First-principles data

HSE06+SOC run on hexagonal NaBe4SbO7 in #186, mobile electrons finished: thermoelectric power (TEP) at 600 K with doping of 1e+18 per cubic centimetre = -575 uV/K, thermoelectric power (TEP) at 600 K with doping of 1e+19 per cubic centimetre = -380 uV/K, thermoelectric power (TEP) at 600 K with doping of 1e+20 per cubic centimetre = -201 uV/K, thermoelectric power (TEP) at 600 K with doping of 1e+21 per cubic centimetre = -63 uV/K
HSE06+SOC run on monoclinic ZnSiAsP in #9, mobile electrons finished: thermoelectric power (TEP) at 600 K with doping of 1e+18 per cubic centimetre = -557 uV/K, thermoelectric power (TEP) at 600 K with doping of 1e+19 per cubic centimetre = -363 uV/K, thermoelectric power (TEP) at 600 K with doping of 1e+20 per cubic centimetre = -191 uV/K, thermoelectric power (TEP) at 600 K with doping of 1e+21 per cubic centimetre = -67 uV/K
r²SCAN+SOC run on orthorhombic BaGe6N8 in #44, mobile electrons finished: thermoelectric power (TEP) at 600 K with doping of 1e+18 per cubic centimetre = -662 uV/K, thermoelectric power (TEP) at 600 K with doping of 1e+19 per cubic centimetre = -464 uV/K, thermoelectric power (TEP) at 600 K with doping of 1e+20 per cubic centimetre = -270 uV/K, thermoelectric power (TEP) at 600 K with doping of 1e+21 per cubic centimetre = -101 uV/K
r²SCAN+SOC run on hexagonal ordered W0.5Mo0.5Se2 in #187, mobile electrons (remark: The undoped crystal's own electrons and holes change the coefficient by 10 μV/K or more up to 10¹⁸ per cm³ at 900 K, and the second set's often at heavier doping and lower temperature too. Those values hang on the gap, and on giving electrons and holes the same relaxation time. r2SCAN usually makes a gap too narrow. HSE06 gives these bands a gap of 1.27 eV) finished: thermoelectric power (TEP) at 600 K with doping of 1e+18 per cubic centimetre = -698 uV/K, thermoelectric power (TEP) at 600 K with doping of 1e+19 per cubic centimetre = -500 uV/K, thermoelectric power (TEP) at 600 K with doping of 1e+20 per cubic centimetre = -305 uV/K, thermoelectric power (TEP) at 600 K with doping of 1e+21 per cubic centimetre = -126 uV/K
r²SCAN+SOC run on rhombohedral Rb3Sc(OH)6 in #167, mobile electrons finished: thermoelectric power (TEP) at 600 K with doping of 1e+18 per cubic centimetre = -501 uV/K, thermoelectric power (TEP) at 600 K with doping of 1e+19 per cubic centimetre = -306 uV/K, thermoelectric power (TEP) at 600 K with doping of 1e+20 per cubic centimetre = -130 uV/K
HSE06+SOC run on cubic tungsten dinitride (WN2) in #227, holes in the valence band finished: thermoelectric power (TEP) at 600 K with doping of 1e+18 per cubic centimetre = 689 uV/K, thermoelectric power (TEP) at 600 K with doping of 1e+19 per cubic centimetre = 491 uV/K, thermoelectric power (TEP) at 600 K with doping of 1e+20 per cubic centimetre = 293 uV/K, thermoelectric power (TEP) at 600 K with doping of 1e+21 per cubic centimetre = 101 uV/K
r²SCAN+SOC run on orthorhombic Cs2Hg3S4 in #72, holes in the valence band (remark: The holes are so heavy that they may hop rather than move in bands, which the calculation assumes) finished: thermoelectric power (TEP) at 600 K with doping of 1e+18 per cubic centimetre = 809 uV/K, thermoelectric power (TEP) at 600 K with doping of 1e+19 per cubic centimetre = 611 uV/K, thermoelectric power (TEP) at 600 K with doping of 1e+20 per cubic centimetre = 413 uV/K, thermoelectric power (TEP) at 600 K with doping of 1e+21 per cubic centimetre = 220 uV/K
HSE06+SOC run on rhombohedral ordered Sr0.5Ca0.5O in #166, mobile electrons finished: thermoelectric power (TEP) at 600 K with doping of 1e+18 per cubic centimetre = -610 uV/K, thermoelectric power (TEP) at 600 K with doping of 1e+19 per cubic centimetre = -412 uV/K, thermoelectric power (TEP) at 600 K with doping of 1e+20 per cubic centimetre = -221 uV/K, thermoelectric power (TEP) at 600 K with doping of 1e+21 per cubic centimetre = -72 uV/K
HSE06+SOC run on MgSc2HfS6 in R3, electrons finished: thermoelectric power (TEP) at 600 K with doping of 1e+18 per cubic centimetre = -736 uV/K, thermoelectric power (TEP) at 600 K with doping of 1e+19 per cubic centimetre = -538 uV/K, thermoelectric power (TEP) at 600 K with doping of 1e+20 per cubic centimetre = -342 uV/K, thermoelectric power (TEP) at 600 K with doping of 1e+21 per cubic centimetre = -162 uV/K
r²SCAN+SOC run on tetragonal Na2HgO2 in #139, holes in the valence band finished: thermoelectric power (TEP) at 600 K with doping of 1e+18 per cubic centimetre = 829 uV/K, thermoelectric power (TEP) at 600 K with doping of 1e+19 per cubic centimetre = 631 uV/K, thermoelectric power (TEP) at 600 K with doping of 1e+20 per cubic centimetre = 434 uV/K, thermoelectric power (TEP) at 600 K with doping of 1e+21 per cubic centimetre = 244 uV/K
r²SCAN+SOC run on tetragonal Cd2OSe in #122, mobile electrons (remark: The undoped crystal's own electrons and holes change the coefficient by 10 μV/K or more up to 10¹⁸ per cm³ at 600 K and up to 10¹⁹ at 900 K, and the second set's often at heavier doping and lower temperature too. Those values hang on the gap, and on giving electrons and holes the same relaxation time. r2SCAN usually makes a gap too narrow. HSE06 gives these bands a gap of 0.81 eV) finished: thermoelectric power (TEP) at 600 K with doping of 1e+18 per cubic centimetre = -191 uV/K, thermoelectric power (TEP) at 600 K with doping of 1e+19 per cubic centimetre = -107 uV/K
HSE06+SOC run on monoclinic V2MoO8 in #12, mobile electrons finished: thermoelectric power (TEP) at 600 K with doping of 1e+18 per cubic centimetre = -476 uV/K, thermoelectric power (TEP) at 600 K with doping of 1e+19 per cubic centimetre = -279 uV/K, thermoelectric power (TEP) at 600 K with doping of 1e+20 per cubic centimetre = -91 uV/K
r²SCAN+SOC run on tetragonal AgCuZnSiTe4 in #82, mobile electrons (remark: The undoped crystal's own electrons and holes change the coefficient by 10 μV/K or more up to 10¹⁸ per cm³ at 600 K and up to 10¹⁹ at 900 K, and the second set's often at heavier doping and lower temperature too. Those values hang on the gap, and on giving electrons and holes the same relaxation time. r2SCAN usually makes a gap too narrow. HSE06 gives these bands a gap of 0.79 eV) finished: thermoelectric power (TEP) at 600 K with doping of 1e+18 per cubic centimetre = -311 uV/K, thermoelectric power (TEP) at 600 K with doping of 1e+19 per cubic centimetre = -278 uV/K, thermoelectric power (TEP) at 600 K with doping of 1e+20 per cubic centimetre = -123 uV/K, thermoelectric power (TEP) at 600 K with doping of 1e+21 per cubic centimetre = -56 uV/K
HSE06+SOC run on orthorhombic TlCuZrS3 in #63, mobile electrons finished: thermoelectric power (TEP) at 600 K with doping of 1e+18 per cubic centimetre = -688 uV/K, thermoelectric power (TEP) at 600 K with doping of 1e+19 per cubic centimetre = -490 uV/K, thermoelectric power (TEP) at 600 K with doping of 1e+20 per cubic centimetre = -295 uV/K, thermoelectric power (TEP) at 600 K with doping of 1e+21 per cubic centimetre = -111 uV/K
HSE06+SOC run on LiNbO3-type zinc metastannate in #161, holes in the valence band finished: thermoelectric power (TEP) at 600 K with doping of 1e+18 per cubic centimetre = 831 uV/K, thermoelectric power (TEP) at 600 K with doping of 1e+19 per cubic centimetre = 633 uV/K, thermoelectric power (TEP) at 600 K with doping of 1e+20 per cubic centimetre = 435 uV/K, thermoelectric power (TEP) at 600 K with doping of 1e+21 per cubic centimetre = 238 uV/K
r²SCAN+SOC run on In2GeTe4 in I-42m, electrons (remark: The undoped crystal's own electrons and holes change the coefficient by 10 μV/K or more up to 10¹⁹ per cm³ at 300 K, up to 10²⁰ at 600 K and up to 10²⁰ at 900 K, and the second set's often at heavier doping and lower temperature too. Those values hang on the gap, and on giving electrons and holes the same relaxation time. r2SCAN usually makes a gap too narrow. HSE06 gives these bands a gap of 0.29 eV) finished: thermoelectric power (TEP) at 600 K with doping of 1e+18 per cubic centimetre = -39 uV/K, thermoelectric power (TEP) at 600 K with doping of 1e+19 per cubic centimetre = -63 uV/K, thermoelectric power (TEP) at 600 K with doping of 1e+20 per cubic centimetre = -125 uV/K, thermoelectric power (TEP) at 600 K with doping of 1e+21 per cubic centimetre = -44 uV/K